Compound	Space group	System	Functional	Remark	Result
CNH* → NH* + C* on Al-terminated Al3Ta(110)	-	-	harmonic transition-state theory on rev-vdW-DF2	this method missed its lab check on barriers	log10 k_fwd (s⁻¹) at 200 °C 4.5; log10 k_fwd (s⁻¹) at 300 °C 5.9; log10 k_fwd (s⁻¹) at 400 °C 6.9; base-10 logarithm of the per-site reverse rate constant in s⁻¹ at 300 °C and unit coverages 0.7
a-InGaZnO4 (6.9 OH/nm²)	-	full inhibitor layer of butanethiol (bound by BuSH + OH* → C4H9S* + H2O), 1.16 nm² surface unit cell, packing density 5.2 molecules/nm²	HSE06-D3(BJ)//r2SCAN+rVV10	r2SCAN+rVV10 missed its lab check on layers' densities and losses; one patch of a glass that a learned potential made; the slab has a lower form	average reaction energy per molecule -0.66 eV; reaction energy of re-inserting the least stable molecule into the layer -0.32 eV
wurtzite gallium nitride	P63mc	F_N-F_N complex, in the q = 0 charge state	DFT (r2SCAN)	such values missed their lab check, which had only other elements	ΔE_B(Ga 2p) w.r.t. perfect bulk (initial-state approx., 1 atom, 4.4 Å from defect center) 0.08 eV
3C-silicon carbide	F-43m	Li_C center, q = +3, Li relaxed off-site to a vacancy–interstitial-like geometry, no electron–phonon scattering, defect density 1e20 cm⁻³	r2SCAN + T-matrix and Boltzmann transport	this method missed its lab check on dopants that give free carriers; the defect's scattering is probably a little low; may not be converged in the phonon mesh	LTC at room temperature with a 20 nm boundary MFP 27.5 W/m·K; LTC at room temperature with a 100 nm boundary MFP 55.2 W/m·K; LTC at room temperature with a 1000 nm boundary MFP 91.7 W/m·K